Crystal; Symmetry; System; Functional; Remark; Result
Pd2Ni3; Pm; -; MS1; -; "electronic density of states near the Fermi level (within about 0.4 eV) 0.590 states/eV per atom; electron spin polarization in an energy window around E_F -44.88 %; maximum spin magnetic moment on a single atom 1.124 μB"
PuSb(001) surface; Fm-3m; film thickness 6.1 Å; PBEsol+SOC; -; work function Φ 4.40 eV
NiCu4Al5(101) surface; P4/mmm; film thickness 11.6 Å; LDA; doubtful: it includes the strain energy of another functional's geometry; surface energy γ 1.73 J m⁻²
L1₂-ordered Pt3Ag; -; point defect Re_Pt, substituted fraction x = 1/24; r2SCAN; -; electronic density of states near the Fermi level (within about 0.4 eV) 0.788 states/eV per atom
NaLuPo2; R-3m; -; PBEsol; -; bulk modulus 30 GPa
BaGa2Ge2; P-3m1; -; EV93; -; electronic density of states near the Fermi level (within about 0.2 eV) 0.174 states/eV per atom
AuAgSb(110) surface; F-43m; film thickness 9.1 Å; r2SCAN+SOC; doubtful; electronic density of states near the Fermi level (within about 0.2 eV) 0.367 states/eV per atom
InGaAl4As6; Cm; -; PET-OMAD-S (machine-learned potential); -; bulk modulus 64 GPa
ordered Mg2Zr0.5Ti0.5O4; P-1; -; TM; -; directional harmonic mean hole mass ⟨1/m_h*⟩⁻¹ 0.942 mₑ
Cs2OsCl5Br; I4mm; (100) surface, 10.9 Å film; PBEsol; -; "electronic density of states near the Fermi level (within about 0.2 eV) 0.752 states/eV per atom; electron spin polarization in an energy window around E_F -99.98 %; maximum spin magnetic moment on a single atom 1.254 μB"
In2CrTeO8; Cmmm; -; HSE06; doubtful; calculated widest band gap in the vicinity of the Fermi level 2.067 eV
In5Al2NP6; P1; point defect Ge_P (site 3 of 6), substituted fraction x = 1/12; r2SCAN; -; "a-axis length 3.969 Å; unit cell dimension b 8.987 Å; cell length c 9.881 Å; average distance from the dopant site to its 4 nearest neighbors 2.509 Å; relative change in volume per atom 1.159 %"
Sr2Rh2Ga3; C2/m; point defect Ru_Rh, substituted fraction x = 1/8; LDA; doubtful: the cells may differ in a second way, such as a distortion that only some of them made, so their differences needn't come from the stated change; electronic density of states near the Fermi level (within about 0.4 eV) 0.453 states/eV per atom
Cd4HgZnTe6; R3; point defect Bi_Te (next to 4 Cd), substituted fraction x = 1/12; r2SCAN; doubtful: the moment doesn't fit the electron count, so bands are partly filled on this k-mesh; "net spin magnetisation per cell 0.556 μB; maximum spin magnetic moment on a single atom 0.139 μB"
Li3SbNi2O6; C2/m; -; r2SCAN; -; "calculated widest band gap in the vicinity of the Fermi level 2.826 eV; calculated HOMO-LUMO energy gap ΔE_HL 2.826 eV"
In4BiSb3S8; R-3m; -; r2SCAN; doubtful: the cell and its end members may not have kept one structure; formation energy referenced to the R-3m phases of InBiS2 and InSbS2 -1.095 meV/atom
Mn5ZnGa4; P4/mmm; -; r2SCAN; -; mean atomic volume 13.5 Å3/atom
LaYCu2(110) surface; Fm-3m; film thickness 12.4 Å; r2SCAN; -; work function Φ 2.91 eV
Sr2In; P31m; point defect Vac_In (q = 0) (9-fold site), 27-atom supercell, Sr-rich conditions; r2SCAN; -; formation energy E_f 0.17 eV
ordered W0.25Mo0.75SeTe; Pmm2; point defect Ta_Mo (site 3 of 3), substituted fraction x = 1/6; AK13; -; "net spin magnetisation per cell 1 μB; maximum spin magnetic moment on a single atom 0.472 μB"
ordered Mg0.25Cd0.25Zn0.5Te(11-20) surface; P3m1; film thickness 6.6 Å; PET-MAD-S 1.6 (machine-learned potential); -; surface energy γ 0.31 J m⁻²
Ru2CoPtAl4; Cmmm; point defect Al_Ru (q = 0), supercell size: 32 atoms, reference: pure elements; BEEF-vdW; doubtful: it includes the strain energy of another functional's geometry; formation energy E_f 1.35 eV
Pd3NiGa4; R3; -; PBEsol; -; electronic density of states near the Fermi level (within about 0.4 eV) 0.317 states/eV per atom
AgAlO2; Pna2_1; point defect Y_Ag, substituted fraction x = 1/8; r2SCAN+D3(BJ); -; calculated HOMO-LUMO energy gap ΔE_HL 0.833 eV